First-principles data

Calculations on AcCl₃ (space group P6₃/m, hexagonal) with LDA yield a TD-DFT optical penetration depth δp at λ = 30.4 nm of 140.2 nm, a TD-DFT optical penetration depth δp at λ = 58.4 nm of 7.4 nm, a TDDFT reflectance at 30.4 nm of 0.45 %, a TDDFT reflectance at 58.4 nm of 10.6 % and an attenuation length at λ = 30.4 nm normalized to its value at λ = 58.4 nm of 19.0.
Calculations on Rb₂PdS₂ (space group Immm, orthorhombic) with r²SCAN+rVV10 yield an effective mass of electrons of 0.95 mₑ.
With HSE06, we obtain for NbAuZn (space group F-43m) a formation energy per atom of 0.10 eV atom⁻¹.
Calculations on MgCu2-type ScAl₂ with r2SCAN yield a plasmonic quality factor −ε1/ε2 at 250 nm of 0.56, a reflectivity at 250 nm of 56 %, a visible light transmittance of a film 10 nm thick of 16 % and a reflectance difference between polarizations at 250 nm of 0 points.
Calculations on Rb₂PtH₂I₂ (space group Pmm2, orthorhombic) with r²SCAN+rVV10 yield a formation energy per atom of -0.78 eV atom⁻¹.
With r2SCAN, we obtain for chalcopyrite ZnSnSb₂ a formation energy per atom of -0.11 eV atom⁻¹.
Calculations on CsAgPbF₆ (space group P312, trigonal) with HSE06 yield a theoretical energy band gap of 3.06 eV.
With r2SCAN, we obtain for Ir₂B (space group P6₃/mmc, hexagonal) a formation energy per atom of -0.15 eV atom⁻¹.
Calculations on SrHgTi₂O₆ (space group P4₂/nmc, tetragonal) with r2SCAN yield a cell volume per atom of 11.6 Å3/atom.
Calculations on NaHg (space group I4/mmm, tetragonal) with r2SCAN yield a spectral width of the transparent region above the lowest plasmon frequency of 0.00 eV, a hyperbolic window width ΔE of 0.01 eV, a metric chroma (C*) of 30, a L* value of 83, an a* of 22 and a yellowness (b*) of 21.
Calculations on Y₂BeMoO₇ (space group Cm, monoclinic) with r2SCAN yield a formation energy per atom of -2.97 eV atom⁻¹.
With DD-RSH-CAM, we obtain for Li4MgP2 (space group R3m) a theoretical lowest direct band-to-band transition energy minus band gap in DD-RSH-CAM of 0.68 eV.
With r2SCAN, we obtain for hexagonal LiSrPO₄ (space group P6₃, hexagonal) an ion-clamped dielectric constant of 2.60.
Calculations on LuSbO₄ (space group P2/c, monoclinic) with r2SCAN yield a magnetic moment of 0.00 μ_B/atom.
Calculations on Pd₂AlSi (space group Fm3̄m, cubic) (wavelength: 633, thickness: 10) with PBEsol yield a lowest plasma energy ħω_p over all polarisations of 6.62 eV, a reflectivity at 633 nm of 58 %, a plasmonic quality factor −ε1/ε2 at 633 nm of 0.36, a L* value of 79, an a* of 0.00 and a yellowness (b*) of 5.
With r2SCAN, we obtain for Zr₂SnN (space group P6₃/mmc, hexagonal) a formation energy per atom of -1.22 eV atom⁻¹.
Calculations on SrPtGe (space group Pnma, orthorhombic) (compare: structure) with RPBE yield a V_RPBE of 22.76 Å3/atom and an E_form (GGA-RPBE) of -0.753 eV atom⁻¹.
With r²SCAN+rVV10, we obtain for CeCl₂F₆ (space group C2, monoclinic) a mass per unit volume of 3.78 g/cm3 and a cohesive energy (E_coh) of 3.73 eV atom⁻¹.
With r²SCAN+rVV10, we obtain for CrBr2 (space group C2/m) (remark: or more) an electron effective mass in the heaviest direction of 50 mₑ.
With r2SCAN, we obtain for Fe₈C (space group I4/mmm, tetragonal) a cell volume per atom of 11.2 Å3/atom.
Calculations on Ca3Tl5 (space group Cmcm) with r²SCAN+rVV10 yield a magnetic moment of 0.00 μ_B/atom.
Calculations on hemimorphite (Zn₄Si₂O₇(OH)₂·H₂O) with HSE06 yield a theoretical minimum direct energy gap of 5.46 eV.
Calculations on Tl₂Sn₂Se₃ (space group R3̄m, rhombohedral) with PBE yield a cell volume per atom of 31.0 Å3/atom.
With HSE06, we obtain for ThO(CO₃) (space group Amm2, orthorhombic) an ion-clamped dielectric constant of 3.66, a frequency of the lowest Γ-point optical mode of 136 cm-1 and a highest Γ-point phonon frequency including LO–TO splitting of 1651 cm-1.
With HSE06, we obtain for RbNa3TiS4 (space group P-43m) a theoretical energy band gap of 3.80 eV.
With r²SCAN+rVV10, we obtain for ThSe₂Cl₂ (space group C2/m, monoclinic) an effective mass of electrons of 0.47 mₑ.
With r2SCAN, we obtain for CuH (space group P6₃mc, hexagonal) a mass per unit volume of 6.78 g/cm3 and an E_hull (compound itself excluded from the hull) of 116 meV atom⁻¹. As measured, CuH (P63mc) has a density of 6.38 g/cm³ (wurtzite (B4)).
With r2SCAN, we obtain for NaLi(NO₃)₂ (space group Pc, monoclinic) a low-frequency dielectric constant of 8.1.
Calculations on GaAl(PO4)2 (space group C2) with r2SCAN yield a cell volume per atom of 14.3 Å3/atom.
With r2SCAN, we obtain for NaMgPt (space group F4̄3m, cubic) a magnetic moment of 0.00 μ_B/atom.
With r2SCAN, we obtain for CsNbB₂O₆ (space group Cm, monoclinic) an ion-clamped dielectric constant of 3.22, a frequency of the lowest-lying optical mode of 55 cm-1, a highest Γ-point phonon frequency including LO–TO splitting of 1494 cm-1, a total bandwidth of hyperbolic dispersion of 709 cm-1 and an ω_min of the polar optical modes of 55 cm-1.
With r²SCAN+rVV10, for one domain at 0 K, we obtain for rhombohedral CsGeBr₃ an abs(d33) of 28.6 pC/N.